First-principles data

Crystal	Case	Theory	Remark	Result
amorphous InZnO_x (In/Zn = 1/3)	Zn atom (bonded to 4 O; 3.84 Å from the defect) at an O vacancy (charge 0; the missing O was bonded to 2 In and 2 Zn; nearest metals Zn at 1.5 Å, In at 1.9 Å, In at 2.4 Å, Zn at 2.6 Å and Zn at 3.0 Å)	LAK on r2SCAN geometries	such values missed their lab check; a learned potential made the glass; it may ionize in a larger cell; includes a lasting rearrangement of the glass	quadrupole coupling C_Q of ⁶⁷Zn 19.9 MHz
amorphous InGaZnO4	Zn atom (bonded to 4 O; 2.71 Å from the defect) at an O vacancy (charge 0; the missing O was bonded to 1 Ga and 2 Zn; nearest metals Zn at 1.6 Å, Ga at 1.7 Å, Zn at 1.8 Å, Zn at 2.7 Å and Zn at 3.3 Å)	HSE06 on r2SCAN geometries	such values missed their lab check; a learned potential made the glass	quadrupole coupling C_Q of ⁶⁷Zn 11.0 MHz
amorphous InZnO_x (In/Zn = 1/1)	Zn atom (bonded to 4 O; 3.19 Å from the defect) at interstitial H (charge +1; as a hydroxyl; nearest metals Zn at 2.3 Å, Zn at 2.5 Å, In at 2.6 Å, Zn at 2.9 Å and In at 2.9 Å)	HSE06 on r2SCAN geometries	such values missed their lab check; a learned potential made the glass	quadrupole coupling C_Q of ⁶⁷Zn 13.7 MHz
amorphous GaZnO_x (Ga/Zn = 2/1)	Zn atom (bonded to 4 O; 3.06 Å from the defect) (the higher in coupling of 2 such) at an O vacancy holding one H (charge -1; as H on metal; the missing O was bonded to 2 Ga and 1 Zn; nearest metals Ga at 1.4 Å, Zn at 1.5 Å, Ga at 2.1 Å, Zn at 3.1 Å and Ga at 3.3 Å)	r2SCAN	such values missed their lab check; a learned potential made the glass; metals trap two of the electrons, and in HSE06 such forms are almost never as stable as charge +1; the sign means little, as η is near 1	quadrupole coupling C_Q of ⁶⁷Zn 25.5 MHz; field-gradient asymmetry η 0.92
amorphous In-Ga-Zn-O (In:Ga:Zn = 2:2:1)	Zn atom (bonded to 5 O at 1.97 to 2.19 Å), undefected host, quenched structure no. 6	r2SCAN with semicore states	such values missed their lab check; a learned potential made the glass	quadrupole coupling C_Q of ⁶⁷Zn -10.3 MHz
amorphous In-Ga-Zn oxide (In:Ga:Zn = 5:1:6)	Zn atom (bonded to 4 O at 1.92 to 2.10 Å), defect-free, quenched sample 4	r2SCAN with semicore states	such values missed their lab check; a learned potential made the glass	quadrupole coupling C_Q of ⁶⁷Zn 26.8 MHz
amorphous In-Ga-Zn-O (In:Ga:Zn = 1:1:2)	Zn atom (bonded to 4 O at 1.91 to 2.09 Å), undefected host, quenched structure no. 1	HSE06 on r2SCAN geometries	such values missed their lab check; a learned potential made the glass; the sign means little, as η is near 1	quadrupole coupling C_Q of ⁶⁷Zn 16.5 MHz
amorphous InZnO_x (In/Zn = 1/5)	Zn atom (bonded to 4 O; 3.15 Å from the defect) at an O vacancy (charge 0; the missing O was bonded to 3 In; nearest metals In at 1.8 Å, In at 1.9 Å, In at 2.3 Å, Zn at 3.1 Å and Zn at 3.2 Å)	LAK on r2SCAN geometries	such values missed their lab check; a learned potential made the glass	quadrupole coupling C_Q of ⁶⁷Zn -25.4 MHz
amorphous In-Ga-Zn-O (In:Ga:Zn = 3:1:2)	Zn atom (bonded to 4 O; 3.41 Å from the defect) at an O vacancy holding one H (charge -1; as H on metal; the missing O was bonded to 2 In and 1 Ga; nearest metals Ga at 1.8 Å, In at 2.2 Å, In at 2.4 Å, Ga at 3.4 Å and Zn at 3.5 Å)	LAK on r2SCAN geometries	such values missed their lab check; a learned potential made the glass; it may ionize in a larger cell; metals trap two of the electrons, and in HSE06 such forms are almost never as stable as charge +1	quadrupole coupling C_Q of ⁶⁷Zn 14.8 MHz
amorphous GaZnO_x (Ga/Zn = 5/1)	Zn atom (bonded to 4 O; 2.92 Å from the defect) at an O vacancy holding two H (charge +2; as one H on metal and a hydroxyl; the missing O was bonded to 2 Ga and 2 Zn; nearest metals Ga at 1.8 Å, Zn at 2.2 Å, Ga at 2.3 Å, Zn at 2.5 Å and Ga at 3.2 Å)	r2SCAN	such values missed their lab check; a learned potential made the glass	quadrupole coupling C_Q of ⁶⁷Zn 14.2 MHz; field-gradient asymmetry η 0.15
amorphous In-Ga-Zn oxide (In:Ga:Zn = 4:2:3)	Zn atom (bonded to 4 O at 1.94 to 2.08 Å), defect-free, quenched sample 6	HSE06 on r2SCAN geometries	such values missed their lab check; a learned potential made the glass	quadrupole coupling C_Q of ⁶⁷Zn -21.8 MHz
amorphous InZnO_x (In/Zn = 1/2)	Zn atom (bonded to 4 O; 3.39 Å from the defect) at an O vacancy holding one H (charge -1; as H on metal; the missing O was bonded to 2 In and 2 Zn; nearest metals Zn at 1.9 Å, Zn at 2.0 Å, In at 2.2 Å, In at 2.4 Å and Zn at 3.3 Å)	LAK on r2SCAN geometries	such values missed their lab check; a learned potential made the glass; it may ionize in a larger cell; metals trap two of the electrons, and in HSE06 such forms are almost never as stable as charge +1	quadrupole coupling C_Q of ⁶⁷Zn 31.3 MHz
amorphous In-Ga-Zn-O (In:Ga:Zn = 2:1:3)	Zn atom (bonded to 4 O; 3.68 Å from the defect) at an O vacancy (charge 0; the missing O was bonded to 2 In and 2 Zn; nearest metals Zn at 1.6 Å, In at 1.7 Å, In at 2.4 Å, Zn at 2.4 Å and Zn at 3.7 Å)	LAK on r2SCAN geometries	such values missed their lab check; a learned potential made the glass	quadrupole coupling C_Q of ⁶⁷Zn 20.0 MHz
amorphous In-Ga-Zn oxide (In:Ga:Zn = 2:1:1)	Zn atom (bonded to 3 O at 1.83 to 1.92 Å), defect-free, quenched sample 1	r2SCAN with semicore states	such values missed their lab check; a learned potential made the glass	quadrupole coupling C_Q of ⁶⁷Zn 59.4 MHz
amorphous Ga-Zn oxide (Ga:Zn = 1:1)	Zn atom (neighbours O at 1.97, 1.98 and 2.06 Å; H at 1.65 Å; nearest metal Ga at 2.93 Å; 1.65 Å from the defect) at interstitial H (charge -1; as H on metal; nearest metals Zn at 1.7 Å, Zn at 1.9 Å, Ga at 2.4 Å, Ga at 3.2 Å and Zn at 3.3 Å)	HSE06 on r2SCAN geometries	such values missed their lab check; a learned potential made the glass; usually not the lowest form at this charge	quadrupole coupling C_Q of ⁶⁷Zn 26.2 MHz; field-gradient asymmetry η 0.30
amorphous In-Ga-Zn-O (In:Ga:Zn = 1:2:1)	Zn atom (bonded to 4 O; 2.60 Å from the defect) at interstitial H (charge -1; as H on metal; nearest metals Zn at 1.7 Å, Ga at 1.9 Å, Zn at 2.6 Å, Ga at 2.9 Å and In at 3.0 Å)	LAK on r2SCAN geometries	such values missed their lab check; a learned potential made the glass; usually not the lowest form at this charge; includes a lasting rearrangement of the glass	quadrupole coupling C_Q of ⁶⁷Zn 22.7 MHz
amorphous In-Ga-Zn-O (In:Ga:Zn = 1:3:2)	Zn atom (bonded to 4 O; 2.49 Å from the defect) at an O vacancy holding two H (charge +2; as one H on metal and a hydroxyl; the missing O was bonded to 2 Ga and 1 Zn; nearest metals Ga at 1.9 Å, Ga at 2.0 Å, Zn at 2.9 Å, Ga at 3.3 Å and Ga at 3.3 Å)	HSE06 on r2SCAN geometries	such values missed their lab check; a learned potential made the glass; the sign means little, as η is near 1	quadrupole coupling C_Q of ⁶⁷Zn -11.8 MHz
amorphous GaZnO_x (Ga/Zn = 1/5)	Zn atom (bonded to 4 O; 2.58 Å from the defect) at interstitial H (charge -1; as a hydroxyl; nearest metals Zn at 2.3 Å, Zn at 2.4 Å, Ga at 2.5 Å, Zn at 2.5 Å and Zn at 2.6 Å)	r2SCAN	such values missed their lab check; a learned potential made the glass; it may ionize in a larger cell; metals trap two of the electrons, and in HSE06 such forms are almost never as stable as charge +1; includes a lasting rearrangement of the glass	quadrupole coupling C_Q of ⁶⁷Zn -14.0 MHz; field-gradient asymmetry η 0.50
amorphous In-Ga-Zn-O (In:Ga:Zn = 3:1:1)	Zn atom (bonded to 4 O; 3.62 Å from the defect) at an O vacancy (charge +2; the missing O was bonded to 3 In and 1 Ga; nearest metals Ga at 2.1 Å, In at 2.5 Å, In at 2.5 Å, In at 2.7 Å and In at 3.3 Å)	LAK on r2SCAN geometries	such values missed their lab check; a learned potential made the glass	quadrupole coupling C_Q of ⁶⁷Zn 32.4 MHz
amorphous In-Ga-Zn-O (In:Ga:Zn = 3:2:1)	Zn atom (bonded to 4 O; 3.79 Å from the defect) at an O vacancy (charge +2; the missing O was bonded to 2 In and 1 Ga; nearest metals In at 2.2 Å, Ga at 2.3 Å, In at 2.6 Å, In at 3.0 Å and Ga at 3.4 Å)	r2SCAN	such values missed their lab check; a learned potential made the glass	quadrupole coupling C_Q of ⁶⁷Zn 21.1 MHz; field-gradient asymmetry η 0.34
amorphous In-Ga-Zn-O (In:Ga:Zn = 1:1:4)	Zn atom (bonded to 4 O; 3.77 Å from the defect) at an O vacancy holding two H (charge 0; as two H on metals; the missing O was bonded to 2 Ga and 1 Zn; nearest metals Zn at 1.9 Å, Ga at 1.9 Å, Ga at 2.1 Å, Ga at 3.0 Å and Ga at 3.1 Å)	r2SCAN	such values missed their lab check; a learned potential made the glass; includes a lasting rearrangement of the glass	quadrupole coupling C_Q of ⁶⁷Zn 26.2 MHz; field-gradient asymmetry η 0.18
amorphous InZnO_x (In/Zn = 2/1)	Zn atom (bonded to 5 O at 1.99 to 2.22 Å), undefected host, quenched structure no. 1	LAK on r2SCAN geometries	such values missed their lab check; a learned potential made the glass	quadrupole coupling C_Q of ⁶⁷Zn 10.2 MHz
amorphous In-Ga-Zn oxide (In:Ga:Zn = 2:1:2)	Zn atom (bonded to 4 O; to 5 O without the defect; 3.85 Å from the defect) at an O vacancy holding one H (charge -1; as H on metal; the missing O was bonded to 2 In and 2 Zn; nearest metals In at 2.2 Å, In at 2.2 Å, Zn at 2.5 Å, Zn at 2.9 Å and Zn at 3.0 Å)	LAK on r2SCAN geometries	such values missed their lab check; a learned potential made the glass; it may ionize in a larger cell; metals trap two of the electrons, and in HSE06 such forms are almost never as stable as charge +1; includes a lasting rearrangement of the glass	quadrupole coupling C_Q of ⁶⁷Zn 33.6 MHz
amorphous In-Ga-Zn oxide (In:Ga:Zn = 1:3:6)	Zn atom (bonded to 4 O; 3.69 Å from the defect) at an O vacancy (charge +2; the missing O was bonded to 1 In, 2 Ga and 1 Zn; nearest metals Zn at 2.3 Å, In at 2.6 Å, Ga at 2.8 Å, Ga at 2.9 Å and Ga at 3.1 Å)	r2SCAN	such values missed their lab check; a learned potential made the glass	quadrupole coupling C_Q of ⁶⁷Zn 12.0 MHz; field-gradient asymmetry η 0.45
amorphous In-Ga-Zn-O (In:Ga:Zn = 2:3:1)	Zn atom (bonded to 4 O at 1.93 to 2.05 Å), undefected host, quenched structure no. 2	r2SCAN	such values missed their lab check; a learned potential made the glass	quadrupole coupling C_Q of ⁶⁷Zn 22.4 MHz; field-gradient asymmetry η 0.35